First-principles data

free-standing (110) slab of monoclinic (P21/c) ZrO₂ with 8 cation layers, surface loading of 4 H₂O for every 39 Å² of each face
functional: r2SCAN+rVV10
remark: not checked against measurements; some molecules are loosely bound and turn easily; sensitive to the arrangement of H; the k-mesh can miss a band edge
two-surface average ionization energy (IE): 6.83 eV
χ (mean of both faces): 2.50 eV
calculated bandgap energy (counting any surface states): 4.3 eV

Me-amd adsorbed on Si-terminated NiSi2(111), Me-amd: N,N'-dimethylacetamidinate
functional: optB88-vdW//rev-vdW-DF2
remark: the same calculation in rev-vdW-DF2 missed its lab check
formation energy (gas-phase references: CH₄, NH₃, H₂): 2.89 eV

the gas-phase reaction FeCp2 + H2O → FeCp(OH) + CpH
functional: CCSD(T)//PBE0-D3(BJ)
remark: not checked against measurements; a large T1 diagnostic
ΔrH(298 K): 187.8 kJ/mol

hydrogenated amorphous silicon carbon nitride (SiCN:H) with 39 at.% H (model composition Si₃₆N₂₂C₂₈H₅₄), reaction Si-CH3 + HCl → Si-Cl + CH4 of one molecule with one Si-CH3 bond, at one 1.87 Å bond picked as typical, with the attacked Si bonded to 1 H and 3 C, and the leaving C to 3 H and 1 Si at angles of 105°, 113° and 114° to the bond, with the molecule beside it, before it reacts
functional: r2SCAN+rVV10
remark: the glass is a bond-switching model
separation between the Si under attack and the departing C: 1.87 Å
r(Si_attacked–Cl_molecule): 5.20 Å
distance of the transferred hydrogen atom from the molecule's chlorine atom: 1.37 Å
distance of the transferred hydrogen atom from the leaving carbon atom: 5.12 Å

the aqueous equilibrium [SnF(H2O)5]³⁺ + F⁻ ⇌ [SnF2(H2O)4]²⁺ + H2O
functional: ωB97M-V/SMD//B3LYP-D4 with no outer waters
remark: this method missed its lab check; the method's mean absolute error on like measurements is 8.1 log units
binding constant expressed as log10 K at 25 °C: 29.1
standard molar Gibbs energy of reaction at 25 °C: -166.0 kJ/mol

Zn(C₂H₅)Cl adsorbed on the Ir(111) surface
functional: rev-vdW-DF2
remark: this method missed its lab check; a bond is so stretched that an adsorbate may be little more than its pieces; some starts fell apart, so it may be short-lived
energy of adsorption (negative = exothermic): -1.60 eV
formation energy ΔE_f with respect to solid zinc and gaseous CH₄, HCl and H₂: -0.35 eV

amorphous ternary oxide containing indium and zinc in a mole ratio of 1 to 5, O atom (neighbours Zn at 1.82 Å (which has 3 O), Zn at 1.96 Å (4 O), Zn at 1.99 Å (5 O); 2.85 Å from the defect) with the most spin in its sphere at an O vacancy (charge +1; the missing O was bonded to 1 In and 4 Zn; nearest metals Zn at 2.0 Å, Zn at 2.0 Å, Zn at 2.0 Å, In at 2.5 Å and Zn at 2.7 Å)
functional: r²SCAN
remark: not checked against measurements; a learned potential made the glass; it may ionize in a larger cell; this form is never the stable one in HSE06
¹⁷O isotropic hfcc: -43.6 MHz
smallest-magnitude principal component of the oxygen-17 hyperfine interaction: -27.0 MHz
intermediate-magnitude principal component of the oxygen-17 hyperfine interaction: -27.2 MHz
principal value of A(¹⁷O) with the largest magnitude: -76.6 MHz

missing oxygen atom near the interface of o-Hf₀.₅Zr₀.₅O₂(100) on a-SiO₂, 0.3 Å into the orthorhombic Hf0.5Zr0.5O2 from interface 1, total charge 0, reaction: the O vacancy + H2 → 2 H on its cations
functional: HSE06 + transition-state theory with a kT/h prefactor
remark: one path at one site in one model; the bonds that change differ from those named; not checked against measurements
log10 of the ZPE-corrected reverse rate constant in s⁻¹ at 125 °C: -7.6
log10 of the ZPE-corrected reverse rate constant in s⁻¹ at 400 °C: 1.0

(001)-oriented polar orthorhombic Hf₀.₅Zr₀.₅O₂ (space group Pca2_1) between short-circuited (110)-oriented tungsten electrodes, 8 cation planes thick, ordered alloy, bcc W strained to fit the film, abrupt single-domain model, polarization counted from cubic fluorite, with 1/2 H added for each outermost cation at its top interface, polarized away from the top interface, planes counted from the interface that the polarization points away from
functional: r2SCAN+rVV10
remark: not checked against measurements
out-of-plane polar offset Δz(cation–anion) at cation plane 2: 0.28 Å
out-of-plane polar offset Δz(cation–anion) at cation plane 3: 0.30 Å
out-of-plane polar offset Δz(cation–anion) at cation plane 4: 0.30 Å
out-of-plane polar offset Δz(cation–anion) at cation plane 5: 0.30 Å
out-of-plane polar offset Δz(cation–anion) at cation plane 6: 0.31 Å
out-of-plane polar offset Δz(cation–anion) at cation plane 7: 0.31 Å

Ru atom dissolved interstitially in amorphous Y₂Si₂O₇, in charge state +1, E_F = (E_VBM + E_CBM)/2, averaged over the most favourable site per cell
functional: DD-PBE0 on r2SCAN geometries
remark: not checked against measurements; a learned potential made the glass
E_sol (ref. free Ru atom): -2.60 eV

*AlH₂Br → *AlHBr + *H on the Al/Sc-terminated Al₃Sc(111) facet
functional: harmonic transition-state theory on optB88-vdW//rev-vdW-DF2
remark: the same calculation in rev-vdW-DF2 missed its lab check on barriers
log₁₀ of the forward rate constant k_f (s⁻¹) at 200 °C: 12.9
log₁₀ of the forward rate constant k_f (s⁻¹) at 300 °C: 12.9
log₁₀ of the forward rate constant k_f (s⁻¹) at 400 °C: 12.9
log10 of the reverse rate constant in s⁻¹ at 300 °C, per site at unit coverages: 9.2
log10 of the probability of reaction per surface impingement from the gas at 300 °C: 0.0

O(ads) on Ru(0001) with an existing CO coverage of 7.9 nm⁻², simulation cell of 1.02 nm² in the surface plane
functional: r2SCAN+rVV10//rev-vdW-DF2
remark: the same calculation in rev-vdW-DF2 missed its lab check on clean surfaces
energy of formation from H₂O(g) and H₂(g): -0.30 eV
adsorption energy difference from the bare surface (positive if weaker): 0.43 eV

self-supporting (100)-cut sheet of tetragonal anatase (I41/amd) TiO₂ made up of 8 layers of cations, (2×1) surface cell of 72 Å², 10 H₂O adsorbed per side
functional: PBEsol on r2SCAN+rVV10 geometries
remark: not checked against measurements; these methods wrongly put other TiO2 phases below rutile
E − E(bulk P42/mnm rutile + free H₂O) at 0 K: -362.6 meV per cation
ΔE_bulk of the parent crystal vs. rutile (P42/mnm): -63.4 meV per cation

Cu(iPr-amd) adsorbed on Al-terminated θ-CuAl2(001) precovered with 3.8 CH3 per nm², 1.83 nm² cell, iPr-amd: N,N'-diisopropylacetamidinate
functional: optB88-vdW//rev-vdW-DF2
remark: the same calculation in rev-vdW-DF2 missed its lab check on clean surfaces; the surface itself rearranges; the layer rearranges into a lower form than its reference; the search may have missed a lower arrangement of the layer
energy of adsorption (negative = exothermic): -4.73 eV
adsorption energy difference from the bare surface (positive if weaker): -0.30 eV

interstitial H near the SiO₂/Si(111) interface, 2.0 Å into the amorphous SiO2 from interface 2, bonded to 1 O at charge +1, bonded to 1 H at charge -1, Fermi level at the VBM of Si, against H2 molecules
functional: r²SCAN
remark: one site in one model; the defect moves or rebonds away from this site; not checked against measurements
formation energy for a defect charge of 0: 1.20 eV
formation energy for a defect charge of -1: 1.96 eV

polar o-Hf₀.₅Zr₀.₅O₂ with 6.25% of the cations replaced by La and 1.56% of the O sites left vacant as compensation, (001) epitaxial film, biaxial strain of -3%, alloy modelled by one Hf₁₅Zr₁₅La₂O₆₃ SQS, spatially uniform switching where the spacer layers turn polar and the polar layers turn into spacers
functional: r2SCAN+rVV10
volume per cation site at the transition state: 32.81 Å³
calculated bandgap energy (at the transition state): 4.0 eV

the gas-phase reaction S(NH2)2 → S(NH2) + NH2
functional: PBE0-D3(BJ)
remark: not checked against measurements
enthalpy of bond dissociation at 298 K: 247.7 kJ/mol
reaction entropy at 298 K and 1 bar: 168 J/(mol K)

cubic Y₂O₃, substitutional Cu on the Y site, most favourable atomic arrangement for each defect charge
functional: DD-r2SCAN
remark: the supercell may bias an open shell's anisotropy; not checked against measurements
lowest eigenvalue of the elastic dipole tensor in charge state -1, with the Fermi level at the VBM (positive for lattice expansion): -8.5 eV
P_2 (principal elastic dipole components ordered P_1 ≤ P_2 ≤ P_3, positive = expansive), q = -1, E_F = E_VBM: -2.4 eV
most positive principal value of the elastic dipole tensor for charge state -1, Fermi level pinned at the VBM (positive for an expansive defect): 0.7 eV

Mo(PF₃)₆ adsorbed on the Mo(110) surface
functional: rev-vdW-DF2
ΔZPVE on adsorption: 0.02 eV
Bader charge on the adsorbate (net): -0.16 e
work function change upon adsorption at one adsorbate per 1.75 nm²: -0.16 eV
harmonic ν_max of the adsorbate: 909 cm^-1

ZrO₂, tetragonal, S.G. P42/nmc, 6.25% of cation sites occupied by Si, epitaxially strained to the (001) plane of the polar phase at +1% biaxial strain, in its own lowest-energy orientation, single Zr₃₀Si₂O₆₄ SQS
functional: r²SCAN
remark: not checked against measurements; the tetragonal cell is distorted, and is tetragonal only on average
shortest pseudocubic lattice parameter: 5.045 Å
middle pseudocubic lattice parameter: 5.110 Å
longest pseudocubic lattice constant: 5.382 Å

gas-phase dissociative ionization e⁻ + InMe3 → InMe2 + CH3⁺ + 2 e⁻
functional: ωB97M-V//ωB97X-D3(BJ)
remark: not checked against measurements
thermochemical reaction threshold ΔE(0 K): 12.47 eV

amorphous In-Ga-O (In:Ga = 1:5) containing one interstitial H₂ molecule, Fermi level at the CBM, referenced to gas-phase H₂
functional: HSE06 (relaxed in HSE06)
remark: a learned potential made the glass; not checked against measurements
standard deviation of the formation energy of intact H₂ over void-adjacent sites in charge state 0: 0.07 eV

β-Sn (312) twin boundary
functional: r²SCAN
remark: not checked against measurements; r2SCAN puts another bulk phase lower; may depend on the cell's size
work of separation from the relaxed surface energies of the pristine crystal: 0.86 J m-2

reaction Al(C2H5)(EtCp)* → Al(EtCp)* + C2H5* on Al/Ni-terminated NiAl(110)
functional: rev-vdW-DF2
stretched Al-C bond length in the TS geometry (bond breaking): 2.64 Å
TS imaginary mode frequency with a frozen slab (absolute value): 99 cm^-1
Q_ads^TS (Bader, net): 0.09 e
ZPE correction to E_a,fwd: 0.01 eV

amorphous ternary oxide containing gallium and zinc in a mole ratio of 1 to 1, O atom (neighbours Ga at 1.90 Å (which has 4 O), Zn at 1.97 Å (3 O), Zn at 2.05 Å (4 O), Zn at 2.13 Å (4 O); 3.48 Å from the defect) at interstitial H (charge -1; as H on metal; nearest metals Zn at 1.7 Å, Zn at 1.9 Å, Zn at 2.3 Å, Zn at 2.8 Å and Zn at 3.0 Å)
functional: r²SCAN
remark: such values missed their lab check; a learned potential made the glass; usually not the lowest form at this charge; includes a lasting rearrangement of the glass
¹⁷O QCC (C_Q): 2.00 MHz
electric-field-gradient (EFG) asymmetry η: 0.64

the gas-phase reaction AlH3(NEtMe2) → AlH3 + NEtMe2
functional: a collision-limit estimate on ωB97M(2)//PBE0-D3(BJ)
remark: not checked against measurements
log10 of the upper-bound first-order rate constant (s⁻¹) in the high-pressure limit at 200 °C: 3.2
log10 of the upper-bound first-order rate constant (s⁻¹) in the high-pressure limit at 300 °C: 5.7
log10 of the upper-bound first-order rate constant (s⁻¹) in the high-pressure limit at 400 °C: 7.5

Pt₂Al₃ (#164), relaxed using the r2SCAN functional
functional: LAK
product of bulk resistivity and electron mean free path for current along a, with constant mean free path: 14.4 ×10⁻¹⁶ Ω m²
resistivity–mean free path product for transport along c, constant-λ approximation: 29.3 ×10⁻¹⁶ Ω m²
ρλ (constant λ, from direction-averaged σ): 17.3 ×10⁻¹⁶ Ω m²

reaction Ni(CH2CHCH2)(Cp)* → Ni(CH2CHCH2)* + (Cp)* on Ni/Si-terminated NiSi(010) (axes b < a < c)
functional: RPBE//rev-vdW-DF2
remark: the path may rise further; only an estimate, as no saddle converged
intrinsic activation energy of the surface step, from the adsorbed reactant: 0.15 eV
saddle-point energy with respect to the gaseous reactant: -0.51 eV

GeH₂F + Cl⁻ channel of DEA to gaseous GeH₂FCl
functional: CCSD(T)//ωB97X-D3(BJ)
remark: not checked against measurements
thermochemical reaction threshold ΔE(0 K): 0.69 eV

amorphous oxide with a metal composition of In:Ga:Zn = 3:1:2, In atom (neighbours O at 2.09, 2.09, 2.15, 2.19 and 2.26 Å; nearest metal Zn at 2.96 Å; 4.9 Å from the defect) at an O vacancy (charge +1; the missing O was bonded to 2 In, 1 Ga and 1 Zn; nearest metals Ga at 1.8 Å, In at 2.2 Å, In at 2.6 Å, Zn at 2.7 Å and Ga at 3.7 Å)
functional: r²SCAN
remark: a learned potential made the glass; it may ionize in a larger cell; this form is never the stable one in HSE06
l = 0 component of the spin population in the atom's PAW augmentation sphere: 0.002 electrons
α minus β p-electron population in the atom's PAW sphere: 0.001 electrons
local d spin magnetization in the PAW sphere: 0.000 electrons

stack of MoSe2, WSe2 and WSe2 (bottom to top) in AbA BaB CbC stacking, stacking sequence read from the bottom up, capital letters denote anions, lattice-matched by strain
functional: rev-vdW-DF2 with spin-orbit coupling
remark: not checked against measurements
fraction of the CBM state localized on layer 2 from the bottom: 40 %
fraction of the CBM state localized on layer 3 from the bottom: 20 %

solid Zr(C5H4SiMe3)(C7H7) (C5H4SiMe3 has SMILES C[Si](C)(C)c1cc[cH-]c1, C7H7 has SMILES C1=CC=C[CH-]C=C1), molecular crystal in the P21/c structure, primitive cell of 4 formula units
functional: r2SCAN-D4//rev-vdW-DF2
remark: the same calculation in rev-vdW-DF2 missed its lab check on differences between like compounds
electronic sublimation energy (no vibrational corrections): 104.1 kJ/mol
heat of sublimation at 298 K: 98.5 kJ/mol
ΔE_disp (D4 part of the static sublimation energy): 65.8 kJ/mol